DFT results

At the r2SCAN level, a (031)-oriented surface of B<sub>2</sub>FLi<sub>6</sub>O<sub>6</sub>Rb [Pnma, no. 62] (terminated by 0.5 F (out of Li<sub>2</sub>B<sub>2</sub>O<sub>2</sub>F) over half a layer of Rb, 0.5 Li (out of 2 Li), 1.5 Li (out of 2 Li), half a layer of Rb, O, LiO, O, Li<sub>2</sub>B<sub>2</sub>O<sub>2</sub>F<sub>0.5</sub> (out of Li<sub>2</sub>B<sub>2</sub>O<sub>2</sub>F) and LiO) shows a surface energy σ of 0.74 J/m2. According to r2SCAN, the (011) surface of CrN [Immm] (ending in half a plane of Cr over N) has a surface energy σ of 3.19 J/m2. At the r2SCAN level, the (10-10) surface of Lu2CoAl3 [P63/mmc] (ending in Lu2Al over 2 Al) shows a surface energy σ of 1.48 J/m2. According to r2SCAN+rVV10, the (010) face of GeBr$_{2}$F$_{10}$ [P2$_{1}$/c] (top layer F, then F and Br) has a surface energy σ of 0.13 J/m2. At the r2SCAN level, the (100) face of spinel tricobalt tetrasulfide (top layer half a layer of Co, then 2 S) shows a surface energy σ of 0.92 J/m2. According to r2SCAN, the (10-10) surface of ZrPtAl [P-62m] (ending in Zr over Pt) has a surface energy σ of 2.08 J/m2. According to r2SCAN, the (110) face of holmium hexaboride [Pm$\bar{3}$m] (top layer half a layer of HoB$_{2}$, then 2 B) has a surface energy σ of 1.62 J/m2. At the r2SCAN level, the (111) surface of YbCd [Pm-3m] (ending in half a plane of Cd over Yb) shows a surface energy σ of 0.93 J/m2. According to r2SCAN+rVV10, the (100) face of rock-salt manganese telluride [Fm$\bar{3}$m] (top layer MnTe, then MnTe) has a surface energy σ of 0.45 J/m2. At the r2SCAN+rVV10 level, the (10$\bar{1}$) face of Pb$_{6}$S$_{5}$ [C2/m] (top layer Pb$_{6}$S$_{5}$, then Pb$_{6}$S$_{5}$) shows a surface energy σ of 0.34 J/m2. At the r2SCAN+U level, the (10-11) surface of NiAs2O6 [P-31m] (ending in O over O and As) shows a surface energy σ of 1.08 J/m2. According to r2SCAN, the (101) surface of SrAg2Si2 [I4/mmm] (ending in half a plane of Sr over Ag) has a surface energy σ of 1.00 J/m2. At the r2SCAN level, the (100) face of Cu$_{2}$SiS$_{3}$ [Cmc2$_{1}$] (top layer CuS, then SiS) shows a surface energy σ of 0.26 J/m2. According to r2SCAN, the (201) face of La$_{2}$O$_{2}$(O$_{2}$) [C2/m] (top layer O, then La) has a surface energy σ of 0.83 J/m2. According to r2SCAN+rVV10, the (0001) face of YbCd$_{2}$Sb$_{2}$ [P$\bar{3}$m1] (top layer Cd, then Sb) has a surface energy σ of 0.58 J/m2. At the r2SCAN level, the (111) face of MgZrPt$_{2}$ [Fm$\bar{3}$m] (top layer half a layer of Mg, then Pt) shows a surface energy σ of 1.46 J/m2.